DFT results

SCAN predicts that calcium tin copper arsenide (Ca3Sn2Cu2As4) (space group P-3m1) has a density of states within about 0.4 eV of the Fermi level of 0.101 states/eV per atom.
GGA-PBEsol gives Ba2SrCu3O6 (space group C2/m) (+0.8% biaxial strain in the (100) plane) (remark: doubtful: the average over energy may be far from the value at the Fermi level itself, and can even change the other way) a density of states within about 0.4 eV of the Fermi level of 0.294 states/eV per atom.
WC gives Sc2NO (space group C2/m) a density of states within about 0.4 eV of the Fermi level of 0.278 states/eV per atom.
HSE predicts that the Ba-Na-Cd-In compound Ba6Na2CdIn3 (space group Immm) has a density of states within about 0.4 eV of the Fermi level of 0.760 states/eV per atom.
HSE gives hafnium molybdenum germanide (HfMoGe) (space group Pnma) (ε_biax = +1.5% in the (100) plane) a density of states within about 0.4 eV of the Fermi level of 0.331 states/eV per atom, an energy relative to the unstrained cell of 7.345 meV/atom and a mean in-plane stress, positive in tension of 4.604 GPa.
GGA-PBEsol gives the Ta-Nb-Au-Ga compound Ta2NbAu6Ga3 (space group Cmmm) a density of states within about 0.4 eV of the Fermi level of 0.494 states/eV per atom and a highest zone-centre vibration of the computed cell of 197.2 cm⁻¹.
HSE predicts that TaNb2Hg6In3 (space group Cmmm) has a density of states within about 0.4 eV of the Fermi level of 0.442 states/eV per atom.
r²SCAN predicts that the Sr-Ca-Ag-In compound SrCaAg3In (space group Cm) has a density of states within about 0.4 eV of the Fermi level of 0.508 states/eV per atom, a highest zone-centre vibration of the computed cell of 162.1 cm⁻¹ and an energy of mixing from Sr2Ag3In and Ca2Ag3In in the Cm structure of 5.006 meV/atom.
r²SCAN predicts that Ga6N2P3As (space group P3m1) ((0001) plane strained biaxially by +3%, remaining dimensions unchanged) has a density of states within about 0.4 eV of the Fermi level of 0.049 states/eV per atom, an energy relative to the unstrained cell of 21.59 meV/atom and a mean in-plane stress, positive in tension of 6.139 GPa.
LDA gives Sc3RuRh2 (space group P-3m1) a density of states within about 0.4 eV of the Fermi level of 0.364 states/eV per atom and an energy of mixing from ScRh and ScRu in the Pm-3m structure of -34.62 meV/atom.
HSE gives magnesium palladium antimonide (Mg2Pd3Sb) (space group C2/m) a density of states within about 0.4 eV of the Fermi level of 0.274 states/eV per atom.
MS-PBEl predicts that calcium magnesium rhodium carbide (CaMgRh2C2) (space group Fmmm) has a density of states within about 0.4 eV of the Fermi level of 0.345 states/eV per atom.
HSE gives the Co-Pd-Ni compound Co3PdNi8 (space group C2/m) (remark: doubtful: the cell isn't fully relaxed) a density of states within about 0.4 eV of the Fermi level of 0.271 states/eV per atom, a spin polarisation near the Fermi level of -22.03 % and a largest spin moment on one atom of 2.257 μB.
LDA predicts that scandium lead germanide (Sc2PbGe) (space group Pm) has a density of states within about 0.4 eV of the Fermi level of 0.573 states/eV per atom and an energy of mixing from ScPb and ScGe in the Cmcm structure of 69.65 meV/atom.
HSE gives the Ba-Rh-Cd compound BaRh2Cd (space group R-3m) a density of states within about 0.4 eV of the Fermi level of 0.338 states/eV per atom.
LDA (VWN) gives L10 MnPd (space group P4/mmm) a density of states within about 0.4 eV of the Fermi level of 0.588 states/eV per atom and a largest spin moment on one atom of 3.802 μB. When MnPd (CuAuI type, P4/mmm) is measured, the ordered moment is 4.4 μB (for Mn, 298 K, neutron diffraction).